DFT results

Within ωB97M-V//ωB97X-D3(BJ), gaseous Mo(NtBu)2F2 (name: bis(tert-butylimido)difluoromolybdenum) is found to have a N 2p contribution to the orbital from which the electron is removed in vertical ionisation of 70 %, a C 2p contribution to the orbital from which the electron is removed in vertical ionisation of 13 %, a Mo 4d contribution to the orbital from which the electron is removed in vertical ionisation of 7 % and an RMS radius of the vertically ionized orbital of 2.1 Å. Within ωB97M-V//ωB97X-D3(BJ), gaseous Nb(NtBu)(OH)3 (name: (tert-butylimido)trihydroxoniobium) is found to have a N 2p contribution to the orbital from which the electron is removed in vertical ionisation of 56 %, a Nb 4d contribution to the orbital from which the electron is removed in vertical ionisation of 20 %, a C 2p contribution to the orbital from which the electron is removed in vertical ionisation of 12 %, an O 2p contribution to the orbital from which the electron is removed in vertical ionisation of 4 % and an RMS radius of the vertically ionized orbital of 1.7 Å. Within ωB97M-V//ωB97X-D3(BJ), gaseous AlMe2(NHMe) (name: dimethyl(methylamido)aluminium) is found to have a N 2p contribution to the orbital from which the electron is removed in vertical ionisation of 78 %, a H 1s contribution to the orbital from which the electron is removed in vertical ionisation of 11 %, an Al 3p contribution to the orbital from which the electron is removed in vertical ionisation of 6 % and an RMS radius of the vertically ionized orbital of 1.4 Å. Within ωB97M-V//ωB97X-D3(BJ), gaseous Zn(Me-amd)2 (name: bis(N,N'-dimethylacetamidinato)zinc) is found to have a N 2p contribution to the orbital from which the electron is removed in vertical ionisation of 87 %, a H 1s contribution to the orbital from which the electron is removed in vertical ionisation of 10 % and an RMS radius of the vertically ionized orbital of 1.8 Å. Within ωB97M-V//ωB97X-D3(BJ), gaseous ZrCl3(NC4H8) (name: trichloro(pyrrolidino)zirconium) is found to have a N 2p contribution to the orbital from which the electron is removed in vertical ionisation of 62 %, a H 1s contribution to the orbital from which the electron is removed in vertical ionisation of 11 %, a Zr 4d contribution to the orbital from which the electron is removed in vertical ionisation of 10 %, a Cl 3p contribution to the orbital from which the electron is removed in vertical ionisation of 8 %, a C 2p contribution to the orbital from which the electron is removed in vertical ionisation of 7 % and an RMS radius of the vertically ionized orbital of 1.7 Å. Within ωB97M-V//ωB97X-D3(BJ), gaseous Zn(OH)(Me-amd) (name: (N,N'-dimethylacetamidinato)(hydroxo)zinc) is found to have a N 2p contribution to the orbital from which the electron is removed in vertical ionisation of 86 %, a H 1s contribution to the orbital from which the electron is removed in vertical ionisation of 10 % and an RMS radius of the vertically ionized orbital of 1.8 Å. gaseous GeH2(NMe2)2 (name: bis(dimethylamino)germane) was studied in ωB97M-V//ωB97X-D3(BJ), where its N 2p contribution to the orbital from which the electron is removed in vertical ionisation equals 72 %, its H 1s contribution to the orbital from which the electron is removed in vertical ionisation equals 22 % and its RMS radius of the vertically ionized orbital equals 1.8 Å. Within ωB97M-V//ωB97X-D3(BJ), gaseous pyrimidine is found to have a N 2p contribution to the orbital from which the electron is removed in vertical ionisation of 78 %, a C 2p contribution to the orbital from which the electron is removed in vertical ionisation of 8 %, a N 2s contribution to the orbital from which the electron is removed in vertical ionisation of 6 %, a H 1s contribution to the orbital from which the electron is removed in vertical ionisation of 5 % and an RMS radius of the vertically ionized orbital of 1.8 Å. gaseous ZnH(NEt2) (name: (diethylamido)hydridozinc) was studied in ωB97M-V//ωB97X-D3(BJ), where its N 2p contribution to the orbital from which the electron is removed in vertical ionisation equals 75 %, its H 1s contribution to the orbital from which the electron is removed in vertical ionisation equals 18 % and its RMS radius of the vertically ionized orbital equals 1.5 Å. gaseous PN (name: phosphorus mononitride) was studied in ωB97M-V//ωB97X-D3(BJ), where its N 2p contribution to the orbital from which the electron is removed in vertical ionisation equals 65 %, its N 2s contribution to the orbital from which the electron is removed in vertical ionisation equals 13 %, its P 3p contribution to the orbital from which the electron is removed in vertical ionisation equals 12 %, its P 3s contribution to the orbital from which the electron is removed in vertical ionisation equals 5 %, its hole-orbital weight outside the occupied free-atom shells (vertical ionization) equals 4 % and its RMS radius of the vertically ionized orbital equals 1.3 Å. Within ωB97M-V//ωB97X-D3(BJ), gaseous GeMe3(NC4H8) (name: trimethyl(pyrrolidino)germane) is found to have a N 2p contribution to the orbital from which the electron is removed in vertical ionisation of 69 %, a H 1s contribution to the orbital from which the electron is removed in vertical ionisation of 15 %, a C 2p contribution to the orbital from which the electron is removed in vertical ionisation of 10 % and an RMS radius of the vertically ionized orbital of 1.6 Å. Within ωB97M-V//ωB97X-D3(BJ), gaseous SnH3(NHtBu) (name: (tert-butylamido)trihydridotin) is found to have a N 2p contribution to the orbital from which the electron is removed in vertical ionisation of 75 %, a C 2p contribution to the orbital from which the electron is removed in vertical ionisation of 10 %, a H 1s contribution to the orbital from which the electron is removed in vertical ionisation of 8 % and an RMS radius of the vertically ionized orbital of 1.6 Å.